{"formula": "Fm-3m Ag(111)/P6_3/mmc BaNiO3(10-10) interface", "xc": "r²SCAN+rVV10 with HSE06 band edges", "remark": "this method failed a lab check: a barrier's change between two metals on one substrate", "electron barrier [eV]": 0.49, "hole barrier [eV]": 2.70}
{"formula": "WSi2/ZnTe(001) interface", "xc": "r²SCAN with HSE06 band edges", "remark": "this method failed a lab check: a barrier's change between two contacts on one III–V crystal; this method failed a lab check: a barrier's change between two nitrides or other such compounds on Si or Ge", "electron barrier [eV]": 1.25, "hole barrier [eV]": 0.71}